Calculated properties

compound & functional & remark & result & measured \\
\hline
Sc$_{3}$RuC$_{4}$/N-terminated diamond(001) interface & r²SCAN with HSE06 band edges & this method failed its lab check & Schottky barrier height for electrons 3.35 eV; Schottky barrier height for holes 1.95 eV & - \\
Hf$_{2}$Au/CdS(10$\bar{1}$0) interface & r²SCAN with HSE06 band edges & this method failed its lab check & Schottky barrier height for electrons 0.30 eV; Schottky barrier height for holes 1.86 eV & - \\
P6/mmm SrAg$_{5}$(11$\bar{2}$1) on a R$\bar{3}$c Al$_{2}$O$_{3}$(01$\bar{1}$2) substrate & r²SCAN+rVV10 with HSE06 band edges & this method failed a lab check: a barrier's change between two metals on one substrate & Schottky barrier height for electrons 3.64 eV; Schottky barrier height for holes 4.56 eV & - \\
NiSi$_{2}$/Si(110) interface, with segregated Sb & r²SCAN with HSE06 band edges & this method failed its lab check & Schottky barrier height for electrons 0.27 eV; Schottky barrier height for holes 0.85 eV & - \\
Pm-3m ScAl3(111) on P63/mmc WS2(0001) & r²SCAN+rVV10 with HSE06 band edges & this method failed a lab check: a barrier's change between two metals on one substrate & Schottky barrier height for electrons 0.36 eV; Schottky barrier height for holes 1.15 eV & - \\
Fm$\bar{3}$m Co$_{2}$MnAl(111) on a Cccm SrGa$_{2}$Te$_{4}$(010) substrate & r²SCAN+rVV10 with HSE06 band edges & this method failed a lab check: a barrier's change between two metals on one substrate & Schottky barrier height for electrons -0.17 eV; Schottky barrier height for holes 1.01 eV & - \\
CuZn/Ge(110) interface & r²SCAN with HSE06 band edges & this method failed its lab check & Schottky barrier height for electrons 0.59 eV; Schottky barrier height for holes 0.06 eV & - \\
I4/mcm V$_{5}$Si$_{3}$(110) on a Pnma GeS(100) substrate & r²SCAN+rVV10 with HSE06 band edges & this method failed a lab check: a barrier's change between two metals on one substrate & Schottky barrier height for electrons 0.93 eV; Schottky barrier height for holes 0.76 eV & - \\
I4$_{1}$md TaAs(001) on a P4$_{2}$/mnm SnO$_{2}$(100) substrate & r²SCAN+rVV10 with HSE06 band edges & this method failed a lab check: a barrier's change between two metals on one substrate & Schottky barrier height for electrons -0.46 eV; Schottky barrier height for holes 3.32 eV & - \\
monolayer PdSe2 on ZrC(100) & r²SCAN+rVV10 with HSE06 band edges & the sheet didn't stay whole; this method failed a lab check: a barrier's change between two contacts, against spectra & Schottky barrier height for electrons 0.956 eV; Schottky barrier height for holes 1.289 eV & - \\
Pt(111) on YOF(0001) (rhombohedral oxyfluoride structure) & r²SCAN+rVV10 with HSE06 band edges & - & Schottky barrier height for electrons 4.33 eV & - \\
VIr$_{3}$/AlN(0001) interface & r²SCAN with HSE06 band edges & this method failed its lab check & Schottky barrier height for electrons 3.51 eV; Schottky barrier height for holes 2.10 eV & - \\
I4/mmm TaNi2(001) on R-3m LaCuO2(01-12) & r²SCAN+rVV10 with HSE06 band edges & this method failed a lab check: a barrier's change between two metals on one substrate & Schottky barrier height for electrons 1.87 eV; Schottky barrier height for holes 1.95 eV & - \\
Au(001) in contact with tetragonal zirconia-structured ZrO$_{2}$(001) & r²SCAN+rVV10 with HSE06 band edges & - & Schottky barrier height for electrons 1.48 eV & Au on ZrO2: Schottky barrier for electrons 3.5 eV (ALD film on (100) Si, internal photoemission) \\
P4$_{2}$/nmc Nb$_{4}$O$_{5}$(100) on an I$\bar{4}$2d AgAlS$_{2}$(110) substrate & r²SCAN+rVV10 with HSE06 band edges & this method failed a lab check: a barrier's change between two metals on one substrate & Schottky barrier height for electrons 1.48 eV; Schottky barrier height for holes 1.71 eV & - \\
Fm$\bar{3}$m ZrN(100) on a P2$_{1}$/c NdPO$_{4}$(010) substrate & r²SCAN+rVV10 with HSE06 band edges & this method failed a lab check: a barrier's change between two metals on one substrate; 4f levels left out & Schottky barrier height for electrons 1.77 eV; Schottky barrier height for holes 5.75 eV & - \\
R$\bar{3}$m Bi(01$\bar{1}$2) on a Pn$\bar{3}$m Ag$_{2}$O(110) substrate & r²SCAN+rVV10 with HSE06 band edges & this method failed a lab check: a barrier's change between two metals on one substrate & Schottky barrier height for electrons 0.19 eV; Schottky barrier height for holes 0.84 eV & - \\
Hf(0001) in contact with YOF(0001) & r²SCAN+rVV10 with HSE06 band edges & - & Schottky barrier height for electrons 1.77 eV & - \\
HfSi/InAs(001) interface & r²SCAN with HSE06 band edges & this method failed a lab check: a barrier's change between two contacts on one III–V crystal; this method failed a lab check: a barrier's change between two nitrides or other such compounds on Si or Ge & Schottky barrier height for electrons -0.40 eV; Schottky barrier height for holes 0.65 eV & - \\
P63/mmc Be(0001) on Pnma LaYO3(110) & r²SCAN+rVV10 with HSE06 band edges & this method failed a lab check: a barrier's change between two metals on one substrate & Schottky barrier height for electrons 2.04 eV; Schottky barrier height for holes 4.31 eV & - \\
YB$_{2}$/Si(110) interface & r²SCAN with HSE06 band edges & this method failed its lab check & Schottky barrier height for electrons 0.45 eV; Schottky barrier height for holes 0.67 eV & - \\
Au(111) in contact with K-terminated KMgF$_{3}$(001) & r²SCAN+rVV10 with HSE06 band edges & - & Schottky barrier height for electrons 6.09 eV & - \\
YPd3 on AlGaN2(000-1) & r²SCAN with HSE06 band edges & this method failed its lab check & Schottky barrier height for electrons 2.11 eV; Schottky barrier height for holes 2.08 eV & - \\
Fd$\bar{3}$m Pd$_{13}$Te$_{3}$(100) on a Fm$\bar{3}$m SrS(100) substrate & r²SCAN+rVV10 with HSE06 band edges & this method failed a lab check: a barrier's change between two metals on one substrate & Schottky barrier height for electrons 1.48 eV; Schottky barrier height for holes 1.94 eV & - \\
C2/c Cu$_{6}$Sn$_{5}$(100) on an I4$_{1}$/amd TiO$_{2}$(101) substrate & r²SCAN+rVV10 with HSE06 band edges & this method failed a lab check: a barrier's change between two metals on one substrate & Schottky barrier height for electrons 0.23 eV; Schottky barrier height for holes 3.36 eV & - \\
Ccce AuSn4(010) on P42/mnm ZnF2(110) & r²SCAN+rVV10 with HSE06 band edges & this method failed a lab check: a barrier's change between two metals on one substrate & Schottky barrier height for electrons 0.95 eV; Schottky barrier height for holes 5.20 eV & - \\
Ce(001) in contact with BP(110) & r²SCAN+rVV10 with HSE06 band edges & - & Schottky barrier height for electrons 1.18 eV & - \\
Sb(0001) in contact with MgO(110) & r²SCAN+rVV10 with HSE06 band edges & - & Schottky barrier height for electrons 4.00 eV & - \\
single-layer MoSSe (Se side down)/HfTe$_{2}$ & r²SCAN+rVV10 with HSE06 band edges & this method failed a lab check: a barrier's change between two contacts, against spectra & Schottky barrier height for electrons 1.207 eV; Schottky barrier height for holes 0.74 eV & - \\
Au$_{3}$In/AlGaN$_{2}$(0001) interface & r²SCAN with HSE06 band edges & this method failed its lab check & Schottky barrier height for electrons 1.72 eV; Schottky barrier height for holes 2.47 eV & - \\
ScP on AlN(000-1) & r²SCAN with HSE06 band edges & this method failed its lab check & Schottky barrier height for electrons 2.03 eV; Schottky barrier height for holes 3.58 eV & - \\
Fm-3m PtIn2(110) on Pm-3m LaAlO3(110) & r²SCAN+rVV10 with HSE06 band edges & this method failed a lab check: a barrier's change between two metals on one substrate & Schottky barrier height for electrons 1.30 eV; Schottky barrier height for holes 3.57 eV & - \\